* Al₃C₄Ti₂ [P6₃/mmc, #194]: MACE-MPA-0 (machine-learned potential) lowest zone-centre optic mode frequency (negative when imaginary) 72.84 cm^-1
* trigonal BaSi₂ [P3̄m1, #164]: GGA-PBE lowest zone-centre optic mode frequency (negative when imaginary) 135.9 cm^-1
* Au₃CsO₂ [P3̄m1, #164]: GGA-PBE lowest zone-centre optic mode frequency (negative when imaginary) 18.49 cm^-1
* Al₇Cu₄Ni [Pmmm, #47]: MACE-MPA-0 (machine-learned potential) lowest zone-centre optic mode frequency (negative when imaginary) -78.82 cm^-1